Computed values

One NH3 molecule in fluorosilicate glass (SiOF) with 7% F (modelled as Si36F8O68) (at one cell's lowest site, centred 2.16 Å from the nearest atom of the undisturbed glass, closest contact H to F 2.01 Å) was studied in rev-vdW-DF2 on r²SCAN+rVV10 geometries (remark: not checked against measurements; the glass is a bond-switching model), where its solution energy (from the free gas, negative if bound) equals -0.45 eV. Within DD-r²SCAN, Ag on Ga's site in InGaZnO4 (P2/m) (with its cations ordered, net spin 1 μB at charge +1 and 0 μB at charge 0) (remark: such values missed their lab check) is found to have an emission width at 0 K (electron capture at charge +1) of 0.44 eV. Within r²SCAN-D4/SMD//B3LYP-D4, the aqueous reaction H2O2 + [Si(OH)3(OIn(OH)3)]⁻ → [In(OH)3(OOH)]⁻ + Si(OH)4 (undissociated molecules at 1 mol/L in pure water, no explicit solvent) (remark: checked against only a few measurements) is found to have a Gibbs energy of reaction at 25 °C of 22.3 kJ/mol. Within r²SCAN+rVV10, rock-salt MgO with 4 Be for Mg in 16 formula units (one quasi-random cell, (111) film clamped to the lattice of TiN, space group P1, pseudocubic axes a ≤ b ≤ c) (remark: not checked against measurements; for one orientation of the dopants) is found to have a lattice constant a of 4.181 Å, a lattice constant b of 4.193 Å, a lattice constant c of 4.215 Å, a volume per formula unit of 18.44 Å³ and a largest deviation of a cell angle from 90° of 2.4 degrees. Within r²SCAN+rVV10, a 180° domain wall on the (100) plane of Pca2_1 ZrO₂ (with the tetragonal pattern reversed and the polar layers in register, strained across the polar axis by -3% along a and 0% along b) (remark: not checked against measurements) is found to have a calculated band gap (of a single domain, on the supercell's k-mesh) of 4.4 eV, a calculated band gap (with the walls, on the supercell's k-mesh) of 4.2 eV, a valence band edge relative to a single domain's of 0.12 eV and a conduction band edge relative to a single domain's of -0.12 eV. Within r²SCAN+rVV10, the 180° domain wall on (11-20) in wurtzite Al0.583Y0.417N (the armchair inversion boundary, one random arrangement of 240 sites) (remark: not checked against measurements) is found to have a wall energy of 158 mJ/m² and a mean barrier for the wall to move one step, held flat of 170 mJ/m². Within harmonic transition-state theory on RPBE//rev-vdW-DF2, the elementary step AlBrCl₂* + * → AlCl₂* + Br* on Al₃Ta(110) with Al termination is found to have a log10 of the forward rate constant in s⁻¹ (200 °C) of 9.0, a log10 of the forward rate constant in s⁻¹ (300 °C) of 9.7, a log10 of the forward rate constant in s⁻¹ (400 °C) of 10.2, a log10 of the backward rate constant in s⁻¹ (300 °C, per site at unit coverages) of 11.4 and a log10 of the reaction probability per collision from the gas (300 °C) of 0.0. Within DFT-r2SCAN, the point defect Oᵢ in cubic IrAl (Pm3̄m) (O at its preferred site, with 2 Al and 2 Ir in its coordination shell) (remark: the real crystal is probably full of vacancies, unlike this ideal one) is found to have a Bader charge of O of -1.43 e and a Bader volume of O of 8.9 Å³. Within scalar-relativistic PBE0, an isolated pair of neutral F and Ir atoms (lowest electronic state found, classical scattering by the repulsive part of the potential, by centre-of-mass energy) (remark: not checked against measurements) is found to have a momentum-transfer cross section (at 100 eV) of 3.01 Å², a momentum-transfer cross section (at 300 eV) of 1.87 Å², a momentum-transfer cross section (at 1000 eV) of 1.00 Å² and a momentum-transfer cross section (at 3000 eV) of 0.496 Å². an ordinary bond between two Si atoms near the boundary between SiO₂ and Si₀.₇₅Ge₀.₂₅(001) epitaxially strained to Si (1.4 Å into the Si0.75Ge0.25 from interface 1, at a site bonded to 1 O + 3 Si, Fermi level at the VBM of Si0.75Ge0.25) was studied in HISS (remark: one site in one model; not checked against measurements), where its formation energy from the neutral site as built (charge +2) equals 1.55 eV and its formation energy from the neutral site as built (charge 0) equals 0.10 eV. Within DFT-r2SCAN, wurtzite AlN alloyed with Mg and Ti at 16.7% and 16.7% of the cation sites, respectively (film orientation (0001), +3% biaxial strain, Al₃₂Mg₈Ti₈N₄₈ simulation cell, one quasi-random structure) (remark: the same calculation in r2SCAN+rVV10 missed its lab check) is found to have an optical permittivity perpendicular to c of 5.02 and an optical permittivity along c of 5.37. Cl in place of one Si atom in the top plane of the Si-terminated NbSi2(10-12) surface (Cl relaxes off the site) was studied in rev-vdW-DF2 (remark: this method missed its lab check on pure metals), where its substitution energy (Cl taken from gaseous HCl minus ½ H2, Si returned to solid Si) equals -1.00 eV and its segregation energy (from the like site 4.1 Å deep, negative if this site is favored) equals -3.63 eV. Within DFT-r2SCAN, hexagonal GaN (P6₃mc) (hexagonal wurtzite, tensile loading parallel to [0001], cell otherwise free to deform) is found to have a true tensile stress (at 1% tensile strain) of 3.63 GPa, a true tensile stress (at 2.5% tensile strain) of 9.09 GPa, a true tensile stress (at 5% tensile strain) of 17.4 GPa, a true tensile stress (at 7.5% tensile strain) of 24.9 GPa, a true tensile stress (at 10% tensile strain) of 30.8 GPa and a true tensile stress (at 12.5% tensile strain) of 34.2 GPa. Within r²SCAN on r²SCAN+rVV10 geometries, an Mg_Ga + O_N complex at the (101̄0)-plane 180° domain wall in wurtzite GaN (IDB* zigzag boundary, defect charge q = 0, at (0.333, 0.667, 0) and (-0.333, 0.333, 0) in units of the non-polar parent's lattice vectors, sheet density of one defect per 99 Å², wall translated with a flat profile) (remark: not checked against measurements) is found to have a highest overall climb for the wall to pass the defect (easier direction) of 3.713 eV, a highest overall climb for the wall to pass the defect (harder direction) of 3.732 eV and a barrier for the same area of wall without the defect of 3.418 eV. the gas-phase reaction LuMe3 → LuMe2 + Me was studied in a collision-limit estimate on ωB97M-V//PBE0-D3(BJ) (remark: not checked against measurements), where its log10 of an upper bound on the high-pressure rate constant in s⁻¹ (200 °C) equals -13.6, its log10 of an upper bound on the high-pressure rate constant in s⁻¹ (300 °C) equals -8.1 and its log10 of an upper bound on the high-pressure rate constant in s⁻¹ (400 °C) equals -4.3. the first intermediate in the aqueous cleavage of the Si-O bond of SiF3-OSi(OH)3 (a cluster model of SiO2) by HO2⁻ (keeping its O-O bond) (3 further explicit waters, etchant at 1 mol/L, associative path; at this point: adduct) was studied in B3LYP-D4/C-PCM, where its Si-O distance (bond to the leaving group) equals 1.612 Å. The reaction Cl* + SiMe3* → SiMe3Cl (ligand's removal by a reducing agent's fragment; following SiMe3Cl → SiMe3* + Cl*; the grafted Si is bonded to one Ir of the surface) on bare Ir(111) (1.02 nm² cell) was studied in transition-state theory on r²SCAN+rVV10 (remark: not checked against measurements), where its log10 of the rate constant of crossing the barrier in s⁻¹ (100 °C) equals -8.9, its log10 of the rate constant of crossing the barrier in s⁻¹ (200 °C) equals -4.3, its log10 of the rate constant of crossing the barrier in s⁻¹ (300 °C) equals -1.4 and its log10 of the rate constant of crossing the barrier in s⁻¹ (400 °C) equals 0.7. Within optB88-vdW//r²SCAN+rVV10, bis(ethylbenzene)molybdenum adsorbed on a full inhibitor layer of (dimethylamino)trimethylsilane (bound by SiMe3(NMe2) → SiC5H14N* + ½ H2; 2.0 per nm²), less one molecule per cell, on clean Mo(110) (surface cell area 1.54 nm²) (remark: not checked against measurements; a structure isn't fully relaxed) is found to have a molecular adsorption energy (negative if bound) of -2.87 eV. C–H bond cleavage in EtCpH* to give (EtCp)* and H* over Ru(101̄5) (EtCpH: 1-ethylcyclopentadiene) was studied in optB88-vdW//rev-vdW-DF2 (remark: not checked against measurements), where its reaction energy (each species adsorbed separately) equals -0.32 eV. Within PBE0-D3(BJ)//ωB97X-D3(BJ), gaseous SnCl3(NiPr2) (name: trichloro(diisopropylamido)tin) (remark: not checked against measurements; the ion is at best metastable) is found to have an adiabatic ionization energy of 7.78 eV. A freestanding 0.98-nm-diameter nanowire oriented along the [111] direction of cubic CoSi (P2₁3) (54-atom Co₂₇Si₂₇ repeat unit) was studied in DFT-r2SCAN (remark: this method missed its lab check on elements' work functions; partly reconstructed from the ideal cut; magnetic here, unlike the bulk, perhaps spuriously), where its work function equals 4.72 eV. An O atom (bonded to 1 Si at 1.66 Å and 2 Mo at 2.11 to 2.29 Å; 1.7 Å into the amorphous SiO2 from the electrode's outer plane) in a stack of amorphous SiO₂ capacitor with Mo(110) electrodes and 1.8 excess O atoms per nm² was studied in r²SCAN ΔSCF (remark: atoms' shifts narrowly missed their lab check; one small model of the interface; the stack has a lower, rebuilt form; the shift's zero is unsure by a few tenths of an eV), where its core-level O 1s binding-energy shift (relative to the mean line 3 to 5.5 Å from the metal in the amorphous SiO2) equals -1.94 eV. Li2MgIn (Fm-3m) (averaged over orientations, single crystal with fully diffuse surfaces) was studied in r²SCAN + a Boltzmann size-effect model (remark: not checked against measurements; its bulk resistivity comes from a calculation that missed its lab check), where its thin-film resistivity at 295 K (5 nm thick) equals 19.8 μΩ cm, its thin-film resistivity at 295 K (10 nm thick) equals 14.5 μΩ cm, its thin-film resistivity at 295 K (20 nm thick) equals 11.6 μΩ cm and its thin-film resistivity at 295 K (50 nm thick) equals 9.80 μΩ cm. Within B3LYP-D4/C-PCM, the aqueous cleavage of the Si-O bond of Si(OH)3-OH by acetic acid (3 additional explicit H₂O, etchant at 1 mol L⁻¹, associative reaction path) (remark: this method missed its lab check) is found to have a Gibbs energy rise at 25 °C (between the two points that set ωB97M-V's barrier) of 67.5 kJ/mol.